At the DFT (r2SCAN) level, a neutral Ni vacancy in Hf3Ni4Sb4 (space group I-42m) shows a change in net spin moment caused by a single vacancy of 0.00 μ_B. According to DFT (r2SCAN), LaAgOSe (space group P4/nmm) has a shear modulus μ of 36 GPa and a Young's modulus (Y) of 93 GPa. According to DFT (r2SCAN), a neutral vacant Zn site in HfZnP2 (space group #156) has a change in net spin moment caused by a single vacancy of 0.00 μ_B. At the r2SCAN+U level, Cu2MgMn2O6 (space group C2/m) shows a D_calc of 4.70 g/cm^3 and a formation energy with respect to competing phases of 57 meV per atom. At the DFT (r2SCAN) level, dilute-limit O incorporation in SrCuC (space group #164) shows a solution energy of O on the C site of 2.09 eV, an E_sol(O_C) at the solubility limit of 7.91 eV and an O_C defect relaxation volume ΔV_rel of -3.3 Å³. At the DFT (r2SCAN) level, K3Ca12Bi4Se3Br9 (space group Pm-3n) shows a bulk modulus B0 of 30 GPa. At the DFT (r2SCAN) level, Pb4Ir4O13 (space group F-43m) shows a D_calc of 11.11 g/cm^3, a cohesive energy of the solid of 4.78 eV/atom and a density of states at the Fermi energy of 0.346 per eV per atom. At the DFT (r2SCAN) level, Ba9Nb7F53 (space group #1) shows an average volume per atom of 14 Å3/atom. At the a learned potential, on slabs that it relaxed and DFT didn't level, Sc6B8NF (space group P3m1) shows an area-weighted surface energy of the Wulff shape (MLIP-relaxed slabs, no DFT relaxation) of 0.76 J/m2, a surface area share of the dominant form in the equilibrium morphology (slabs relaxed by ML potential, not DFT) of 81 %, a Wulff shape flatness (MLIP-relaxed slabs, no DFT relaxation) of 7.88, an elongation of the equilibrium crystal shape from slabs relaxed with a machine-learned potential rather than DFT of 1 and a Wulff particle sphericity Ψ (surface slabs relaxed by a machine-learning force field, not DFT) of 0.50. According to DFT (r2SCAN), the (110) Sc6PtCu26Al3 surface (space group #115) has a surface formation energy of 1.8 J/m2. According to DFT (r2SCAN), YBi3O6 (space group Ia-3) has a bulk modulus B0 of 129 GPa. According to DFT (r2SCAN), Ag3Sn (space group #38) has a net spin moment of 0.0 Bohr magnetons per atom. According to DFT (r2SCAN), LaRhSi3 (space group I4mm) has a bulk modulus B0 of 122 GPa. At the r2SCAN+rVV10 level, Ni2GaSn (space group #31) shows a bulk modulus B0 of 140 GPa. According to DFT (r2SCAN), ScAl (space group #82) has a formation energy from the elements of -0.4 eV/atom. According to DFT (r2SCAN), BeSnP2 (space group #122) has an average volume per atom of 20 Å3/atom. At the DFT (r2SCAN) level, Na11CuC12O12N12 (space group #5) shows a net spin moment of 0.0 Bohr magnetons per atom. At the DFT (r2SCAN) level, Hf3Tl2C2 (space group R-3m) shows a formation energy from the elements of -0.6 eV/atom. According to DFT (r2SCAN), ZrGaAl (space group #65) has a net spin moment of 0.0 Bohr magnetons per atom. At the hybrid DFT (HSE06) level, K3TaNb2O9 (space group P-3) shows a formation energy from the elements of -2.6 eV/atom. According to r2SCAN+rVV10, NbReO6 (space group P21/m) has an average volume per atom of 13 Å3/atom. At the r2SCAN+rVV10 level, HfTe8 (space group #162) shows a shear modulus μ of 17 GPa and a Young's modulus (Y) of 41 GPa. At the DFT (r2SCAN) level, Mg7Ge9O24 (space group P2) shows a shear modulus μ of 66 GPa and a Young's modulus (Y) of 167 GPa. According to DFT-PBEsol, wurtzite-derived orthorhombic zinc tin nitride (space group #33) has an average volume per atom of 13 Å3/atom.